DFT results

* O vacancy in low-density a-InGaZnO<sub>4</sub> (density 5.53 g/cm³), N = 168 atoms, sample 1, E<sub>F</sub> − E<sub>CBM</sub> = 0, with respect to ½O<sub>2</sub>: HSE06 (relaxed in HSE06) (remark: a learned potential made the glass; not checked against measurements) formation energy of the energetically most favourable site, charge +2 2.51 eV, formation energy of the energetically most favourable site, charge 0 2.53 eV
* monolayer of MoS2, one impact of a neutral 5 eV H atom, incident along the normal, aimed at a point 0.1 Å from the highest Mo atom, on a line that passes 1.77 Å from S at the top and 1.80 Å from S at the top, slab at 0 K: r2SCAN molecular dynamics (remark: not checked against measurements; one trajectory, not a mean) outgoing kinetic energy of the scattered hydrogen projectile 4.70 eV, energy ratio E<sub>1</sub>/E<sub>0</sub> of the scattered H projectile 94.0 %, angle between the outgoing direction of the reflected H and the surface normal 15 degrees, angle through which the reflected H projectile is deflected from its original direction 165 degrees
* reaction Ti(N(CH3)2)3Cp(g) + 2/3 Si3H8(g) → TiSi2(s) + 3 CH3NCH2(g) + 5/2 C2H4(g) + 5/3 H2(g): optB88-vdW//rev-vdW-DF2 (remark: this method missed its lab check, putting depositions too far uphill) reaction energy from total electronic energies 4.07 eV, Gibbs free energy of reaction at 200 °C and 1 bar partial pressure of each gas -0.01 eV, Gibbs free energy of reaction at 300 °C and 1 bar partial pressure of each gas -0.80 eV, Gibbs free energy of reaction at 400 °C and 1 bar partial pressure of each gas -1.58 eV
* (Ga2Al)≡N• dangling bond near the Si<sub>3</sub>N<sub>4</sub>/polar Al<sub>0.25</sub>Ga<sub>0.75</sub>N interfaces, 0.9 Å into the Al0.25Ga0.75N from interface 2, the N face, (000-1), of Al0.25Ga0.75N against Si3N4, total charge 0, reaction: N• + H2 → N-H + H: RPBE (remark: one path at one site in one model; the released atom ends up bonded, not free; not checked against measurements) E<sub>a</sub> (forward) 0.23 eV, reverse energy barrier 0.84 eV, total-energy change from initial to final state -0.61 eV
* monoclinic HfO2 (P21/c), Ni on Hf's site, charge -2, spin 1, about C1 symmetry: PBEsol on HSE06 geometries total net spin on hafnium atoms 0.03 electrons, total net spin on nickel atoms 1.59 electrons, total net spin on oxygen atoms 0.39 electrons
* silanol-terminated SiO<sub>2</sub> (α-cristobalite, (101) face) with 4.9 single ≡Si–OH sites per nm², surface O atom (bonded to H and Si, and to Mg of the adsorbate; level with the adsorbate-free surface's top heavy atom) beside the adsorbed product of the step O-Mg(C5H5)* + NH3 → O-Mg(NH2)* + CpH (earlier: MgCp2 binds at O-H and loses Cp as CpH), adsorbed at an areal density of 0.61/nm²: PBEsol ΔSCF on r2SCAN+rVV10 geometries (remark: its lab check passed, but had no case like this; the product may have lower forms) O 1s XPS binding energy referred to the vacuum level of the surface before adsorption and calibrated to a single measured peak 539.76 eV, oxygen 1s core-electron binding energy shift (ΔCEBE) from the same level in the substrate 1.82 eV
* In-Ga-Zn oxide (amorphous, 10:1:1 metal atomic ratio), O atom (bonded to 3 In; 3.98 Å from the defect) at an O vacancy (charge +2; the missing O was bonded to 4 In; nearest metals In at 2.1 Å, In at 2.3 Å, In at 2.7 Å, In at 2.9 Å and In at 3.2 Å): LAK on r2SCAN geometries (remark: such values missed their lab check; a learned potential made the glass) ¹⁷O NMR quadrupolar coupling parameter C_Q 3.28 MHz
* iodine incorporated at one Si lattice site 0.4 Å beneath the ZrSi<sub>2</sub>(021) surface (Si-terminated), axes c < a < b, I relaxes off the site: rev-vdW-DF2 height of I relative to the top atomic plane of the clean surface 0.42 Å, displacement Δr of I from its nominal lattice site 0.86 Å, closest iodine–zirconium contact distance 3.11 Å, closest iodine–silicon contact distance 3.31 Å, Bader charge of the iodine atom -0.52 e, largest atomic displacement in the host lattice 0.20 Å
* substitutional hydrogen on an oxygen site, H_O, in amorphous indium gallium zinc oxide (In:Ga:Zn = 1:3:6), averaged over sites, E<sub>F</sub> = CBM, ½O<sub>2</sub> and ½H<sub>2</sub> references: DD-PBE0 (remark: a learned potential made the glass; not checked against measurements; some of its traps are shallow in r2SCAN, and may ionise in a larger cell) energy required to form the defect in charge state -1 3.98 eV
* In-Ga-Zn oxide (amorphous, 2:1:1 metal atomic ratio), Ga atom (bonded to 4 O; 3.72 Å from the defect) at interstitial H (charge -1; as H on metal; nearest metals Zn at 1.7 Å, Zn at 1.7 Å, In at 2.5 Å, Ga at 3.0 Å and Zn at 3.2 Å): LAK on r2SCAN geometries (remark: such values missed their lab check; a learned potential made the glass; usually not the lowest form at this charge) ⁷¹Ga quadrupolar coupling constant C_Q -13.4 MHz
* MoCl<sub>5</sub>* → MoCl<sub>4</sub>* + Cl* on Mo(110) precovered with 6.2 O/nm², 1.12 nm² of surface per periodic cell: harmonic transition-state theory on rev-vdW-DF2 (remark: this method missed its lab check on clean surfaces' barriers; the layer rearranges into a higher form than its reference, and a lower one may exist; it may split as it lands; the saddle has no imaginary mode on a rigid slab; may be too fast, as any rise to the separated fragments isn't counted) log₁₀ of the forward rate constant k<sub>f</sub> (s⁻¹) at 200 °C 11.9, log₁₀ of the forward rate constant k<sub>f</sub> (s⁻¹) at 300 °C 12.0, log₁₀ of the forward rate constant k<sub>f</sub> (s⁻¹) at 400 °C 12.1
* Ge_2Si≡Ge• near SiO<sub>2</sub> on relaxed Si<sub>0.25</sub>Ge<sub>0.75</sub>(001), 0.5 Å into the Si0.25Ge0.75 from interface 2, total charge 0, reaction: Ge• + H2 → Ge-H + H: r2SCAN + transition-state theory with a kT/h prefactor (remark: one path at one site in one model; the released atom ends up bonded, not free; the reactants have a lower arrangement; the same calculation in HSE06 missed its lab check) decadic logarithm of the forward rate constant in 1/s, corrected for zero-point energy, at 125 °C 10.7, decadic logarithm of the forward rate constant in 1/s, corrected for zero-point energy, at 400 °C 11.8